Task: estimate the r2SCAN+rVV10 result for GeAsP in P21, #4 (temperature: 300 K).
Answer: phononic part of the thermal conductivity 15 W m⁻¹ K⁻¹, isotope-pure lattice thermal conductivity (LTC) 15 W m⁻¹ K⁻¹, κ_lat (grain size 100 nm) 5.7 W m⁻¹ K⁻¹, thermal diffusivity of the lattice 8.9 mm²/s, volumetric heat capacity at constant volume 1.66 MJ/(m³ K) and heat-capacity-weighted anharmonic linewidth (% of frequency) 0.51

Task: estimate the r2SCAN result for Cu3TaTeS3 in R3m, #160 (remark: without LO-TO splitting).
Answer: highest optical phonon frequency at Γ 417 cm^-1

Task: estimate the r2SCAN+rVV10 result for Ba3Si2As4 in C2/c, #15 (temperature: 300 K).
Answer: median phonon MFP for thermal transport 21 nm, median heat-carrier speed 1.8 km s⁻¹ and thermal-conductivity-weighted median phonon lifetime 9.8 ps

Q: What does r2SCAN give for beta-YF3?
A: The percent change in lattice parameter a per 1% change in volume is 0.02, the axial strain εb (%) at a volume strain of 1% is 0.30 and the % change in c per 1% change in cell volume is 0.67.

Q: What does r2SCAN give for NaVO2F2 in P21 (remark: signs depend on the cell's orientation)?
A: The ionic contribution to the Pockels coefficient r22 is 56.0 pm/V, the ionic contribution to the Pockels coefficient r12 is 4.88 pm/V, the ionic contribution to the Pockels coefficient r61 is 1.35 pm/V, the ionic contribution to the Pockels coefficient r52 is -1.47 pm/V, the ionic contribution to the Pockels coefficient r32 is 1.73 pm/V and the ionic contribution to the Pockels coefficient r43 is -0.91 pm/V.

Q: What does r2SCAN give for InB5O8(OH)2 in C2, #5?
A: The formation energy from the elements is -2.24 eV per atom.

Task: estimate the r2SCAN result for SrCaZnP2 in Cmc21 (at 600 K).
Answer: phononic part of the thermal conductivity 1.6 W m⁻¹ K⁻¹, isotope-pure lattice thermal conductivity (LTC) 1.6 W m⁻¹ K⁻¹, κ_lat (grain size 100 nm) 1.3 W m⁻¹ K⁻¹, thermal diffusivity of the lattice 0.93 mm²/s, volumetric heat capacity at constant volume 1.74 MJ/(m³ K) and heat-capacity-weighted anharmonic linewidth (% of frequency) 4.6

Q: What does r2SCAN give for β-YbBO3 (temperature: 600 K)?
A: The 3rd-order/2nd-order force ratio in percent for thermal displacements with classical statistics is 20, the percentage contribution of four-phonon processes to the scattering of heat-carrying phonons is 13 and the coherence contribution to lattice thermal conductivity in percent is 13.

Task: estimate the r2SCAN result for La4O4Se2S in Amm2.
Answer: elastic stiffness C11 142 GPa, elastic stiffness C12 48.4 GPa, elastic stiffness C13 49.8 GPa, elastic stiffness C22 174 GPa, elastic stiffness C23 60.2 GPa and elastic stiffness C33 120 GPa

Task: estimate the r2SCAN result for LaAu in Cmcm, #63.
Answer: avg. on-site spring constant k of La 72 N/m and avg. on-site spring constant k of Au 56 N/m

Task: estimate the HSE06 + SOC result for hole carriers in PbSnTe2 in R3m, #160.
Answer: largest ratio of power factor to scattering time at 300 K with a thermopower of at least 100 μV/K in magnitude 8.0 ×10¹⁰ W/(m K² s)

Q: What does HSE06 give for ruarsite (RuAsS) in P21/c, #14?
A: The high-frequency dielectric constant ε∞ is 15.6, the refractive index (RI) is 3.95, the birefringence δ is 0.186, the below-bandgap Fresnel reflectance is 0.355 and the electronic polarizability αe is 9.65 Å³ per formula unit.

Task: estimate the HSE06 + SOC result for hole carriers in cubic YOF in F-43m, #216.
Answer: thermoelectric power (TEP) at 900 K with doping of 1e+18 per cubic centimetre 990 μV/K, thermoelectric power (TEP) at 900 K with doping of 1e+19 per cubic centimetre 792 μV/K, thermoelectric power (TEP) at 900 K with doping of 1e+20 per cubic centimetre 593 μV/K and thermoelectric power (TEP) at 900 K with doping of 1e+21 per cubic centimetre 395 μV/K

Task: estimate the r2SCAN result for CaLa2ZrO6 in R3, #146 (temperature: 600 K).
Answer: lattice thermal conductivity along the a axis 2.6 W m⁻¹ K⁻¹, b-axis lattice thermal conductivity 2.6 W m⁻¹ K⁻¹ and c-axis lattice thermal conductivity 2.2 W m⁻¹ K⁻¹

Task: estimate the HSE06 + SOC result for electrons in the conduction band of rhombohedral Bi2Se3.
Answer: thermoelectric power (TEP) at 600 K with doping of 1e+18 per cubic centimetre -116 μV/K, thermoelectric power (TEP) at 600 K with doping of 1e+19 per cubic centimetre -154 μV/K and thermoelectric power (TEP) at 600 K with doping of 1e+20 per cubic centimetre -76 μV/K

Q: What does r2SCAN and r2SCAN+rVV10 give for InGaTe3 in Cc, #9 (remark: signs depend on the cell's orientation)?
A: The ionic contribution to the Pockels coefficient r33 is -3.88 pm/V, the ionic contribution to the Pockels coefficient r21 is -1.28 pm/V, the ionic contribution to the Pockels coefficient r62 is -0.77 pm/V, the ionic contribution to the Pockels coefficient r23 is 2.42 pm/V, the ionic contribution to the Pockels coefficient r42 is 0.72 pm/V and the ionic contribution to the Pockels coefficient r51 is 0.39 pm/V.